DFT results

The Fe interstitial (Feᵢ) in α-Al₂O₃ (in its lowest form at each charge) was studied in HSE06 hybrid DFT (remark: the supercell may bias an open shell's anisotropy; not checked against measurements), where its change in formation energy at a hydrostatic volume change of -1.5% (charge +1, Fermi level at the valence band top) equals 286 meV, its change in formation energy at a hydrostatic volume change of +1.5% (charge +1, Fermi level at the valence band top) equals -277 meV, its change in formation energy at -2% biaxial strain in the (001) plane (charge +1, Fermi level at the valence band top) equals 493 meV, its change in formation energy at +2% biaxial strain in the (001) plane (charge +1, Fermi level at the valence band top) equals -264 meV, its change in formation energy at -1% strain under uniaxial stress along [100] (charge +1, Fermi level at the valence band top) equals 90 meV and its change in formation energy at +1% strain under uniaxial stress along [100] (charge +1, Fermi level at the valence band top) equals -51 meV.
Ag on Zn's site next to Na on Zn's site in wurtzite ZnO in P63mc (in its lowest form at each charge) was studied in HSE06 hybrid DFT (remark: the pair may not be bound; not checked against measurements), where its change in formation energy at a hydrostatic volume change of -1.5% (charge -2, Fermi level at the valence band top) equals 166 meV, its change in formation energy at a hydrostatic volume change of +1.5% (charge -2, Fermi level at the valence band top) equals -172 meV, its change in formation energy at -2% biaxial strain in the (001) plane (charge -2, Fermi level at the valence band top) equals 209 meV, its change in formation energy at +2% biaxial strain in the (001) plane (charge -2, Fermi level at the valence band top) equals -310 meV, its change in formation energy at -1% strain under uniaxial stress along [100] in the most favourable orientation (charge -2, Fermi level at the valence band top) equals -2 meV and its change in formation energy at +1% strain under uniaxial stress along [100] in the most favourable orientation (charge -2, Fermi level at the valence band top) equals -74 meV.